First-principles data

formula	symmetry	case	functional	remark	result
monoclinic HfO2(001), aminated, with areal densities of 3.8 nm⁻² bridging NH2 and 3.8 nm⁻² bridging OH	-	one impact of a neutral 25 eV Ar atom, normally incident, aim offset 0.1 Å from the highest Hf atom, line passing H (1.2 Å above the top) at 1.90 Å and N (0.4 Å above the top) at 1.82 Å, slab 0 K, depth origin at the host's highest atom, increasing downward, negative above	r2SCAN molecular dynamics	one trajectory, not a mean	rise in potential energy 122.2 fs into the simulation 7.53 eV
SiHCl3* dissociating to SiHCl2* + Cl* on Co/Si-terminated CoSi(100) at 1.3 iPr-amd/nm²	-	1.56 nm² cell, iPr-amd: N,N'-diisopropylacetamidinate	r2SCAN+rVV10//rev-vdW-DF2	not checked against measurements; the slab's lower magnetic state isn't used	reaction energy for separately adsorbed reactants and products -1.94 eV
second TS in HCl-induced cleavage of the Sn-O bond of SnF3-OSi(OH)3 in water (cluster model of an Sn silicate)	-	3 further explicit waters, etchant at 1 mol/L, its parts already together, a path on which the metal first binds the new group; at this point: H transfer	B3LYP-D4/C-PCM	-	Sn–O(leaving group) distance 2.113 Å; magnitude of the imaginary frequency ν‡ 373 cm^-1
additional Ar atom in a-Ta4N5	-	mean over sampled cells, zero-point vibrations neglected	DFT (r2SCAN)	not checked against measurements; a cell of the glass isn't fully settled; the settled glass's own saddles weren't calculated, which makes the barrier unsure; leaves out a cell with no converged saddle; for H in metallic glasses such barriers are mostly above the measured ones; a learned potential made the glass	activation energy of permeability per atom relative to Ar gas 7.95 eV
monolayer SnS2 on a polar monolayer of CuGaP2Se6	-	√3×√3 on 1×1 cells, rotated by 30°, the polar layer strained to fit, the polar layer's dipole towards SnS2, which lies on its side with the Cu	rev-vdW-DF2	not checked against measurements; sensitive to the choice of valence shells	interlayer binding energy 18.71 meV/Å²; vertical distance between the nearest atomic planes of adjacent layers 3.060 Å
surface reaction CH3C(C)CH* → CH3CC* + CH* on θ-phase CuAl2(101) (Al/Cu termination)	-	-	optB88-vdW//rev-vdW-DF2	not checked against measurements	reaction energy for separately adsorbed reactants and products 1.00 eV
SiO2/Si0.75Ge0.25(110) strained to Si	-	Si dangling bond (backed by three Si, a centre of the Pb family) with added SH near the interface, Si0.75Ge0.25 side of interface 2, d = 0.8 Å	DFT (r2SCAN)	one site in one model; shallow levels aren't counted; a lower structure may be missing	thermodynamically stable charge state for all Fermi levels in the Si0.75Ge0.25 gap 0.00 e
(111)-oriented polar orthorhombic Hf0.5Zr0.5O2 (space group Pca2_1) between short-circuited (0001)-oriented ruthenium electrodes	-	6 cation planes thick, ordered alloy, hcp Ru strained to fit the film, abrupt single-domain model, polarization counted from cubic fluorite, with Mg in place of all the outermost cations and 1 O removed for each outermost cation at its top interface, at the top electrode	RPBE on r2SCAN+rVV10 geometries	the same calculation in r2SCAN+rVV10 missed its lab check; includes any change in the interface's bonding	change in electron barrier height on polarisation reversal (pointing away from the electrode minus towards it) 0.55 eV
ligand-exchange pathway from HfF4 + SiH2I2 to HfF3I + SiH2FI in the gas phase	-	-	PBE0-D3(BJ)//ωB97X-D3(BJ)	not checked against measurements	molar reaction enthalpy Δ_rH at T = 298 K -10.6 kJ mol⁻¹
CH2CCHCCH adsorbed on Al-terminated NiAl(100)	-	-	detailed balance with unit sticking on RPBE//rev-vdW-DF2	the same calculation in rev-vdW-DF2 missed its lab check on binding energies	desorption rate constant at 200 °C, log10(k/s⁻¹) -15.4; desorption rate constant at 300 °C, log10(k/s⁻¹) -9.2; desorption rate constant at 400 °C, log10(k/s⁻¹) -4.9
hydroxylated α-cristobalite SiO2(101) (4.9 OH/nm², single silanols)	-	etch step (*CH2)Si(CH3)3 + HF(g) + H2O(g) → *CH3 + H2O(g) + SiF(CH3)3(g) (HF breaking the last Si-C back bond, with H2O as the proton's relay), 1.63 nm² supercell	RPBE//r2SCAN+rVV10	r2SCAN+rVV10 missed its lab check on barriers	activation energy E_a with respect to the adsorbed reactant state 1.75 eV; TS energy relative to isolated reactants 0.91 eV; reverse barrier from the adsorbed products 2.61 eV; largest forward energy span between any two states of the reaction profile, including desorption 1.75 eV
gas-phase dissociation SiMe3(NEtMe) → SiMe3 + NEtMe	-	-	CCSD(T)//ωB97X-D3(BJ)	not checked against measurements	D_0 4.10 eV
zinc-blende cadmium telluride	F-43m	Sb-for-Cd substitution, N↑ − N↓ equivalent to 1 μB at q = +2 and 0 μB at q = +1	hybrid DFT (HSE06)	such energies were too low in their lab check	vertical optical emission energy, conduction band to defect, charge +2 before capture 1.20 eV; vertical hole photoionization energy of the defect in charge state +2 0.31 eV
amorphous In-Ga-Zn oxide (In:Ga:Zn = 1:1:4)	-	O atom (bonded to 1 In and 2 Ga; to 1 In, 1 Ga and 1 Zn without the defect; 3.71 Å from the defect) at interstitial H (charge -1; as a hydroxyl; nearest metals Ga at 2.4 Å, Ga at 2.6 Å, Ga at 2.6 Å, Zn at 2.7 Å and Zn at 2.8 Å)	LAK on r2SCAN geometries	such values missed their lab check; a learned potential made the glass; it may ionize in a larger cell; metals trap two of the electrons, and in HSE06 such forms are almost never as stable as charge +1; includes a lasting rearrangement of the glass	C_Q (e²qQ/h) of ¹⁷O -3.55 MHz
a free-standing (001) film of 10 cation layers cut from rutile (P42/mnm) GeO2	-	2×2 cell, with 4 H2O taken up on each face per 78 Å² cell	one-shot HSE06 on r2SCAN+rVV10 orbitals and geometries	not checked against measurements	ΔE vs. bulk rutile (P42/mnm) + free H2O at 0 K 120.8 meV per cation
amorphous oxide with a metal composition of In:Ga:Zn = 5:1:3	-	Zn atom (bonded to 3 O and 1 H; to 4 O without the defect; 1.78 Å from the defect) at an O vacancy with one H 3.8 Å away (charge -1; as H on metal; the missing O was bonded to 1 Ga and 2 Zn; the metals nearest to the vacant site are In at 1.6 Å, In at 1.8 Å, Zn at 1.9 Å, Zn at 3.5 Å and In at 3.6 Å)	HSE06 on r2SCAN geometries	such values missed their lab check; a learned potential made the glass; it may ionize in a larger cell; metals trap two of the electrons, and in HSE06 such forms are almost never as stable as charge +1	C_Q(⁶⁷Zn) -26.5 MHz